[r²SCAN] GaTi3C2 MAX phase, dilute Rh solute: ΔH_sol(Rh on Ga site) = -0.34 eV, Ga-site substitutional solution enthalpy of Rh at solute saturation = 0.92 eV, Rh_Ga defect relaxation volume ΔV_rel = -1.7 Å3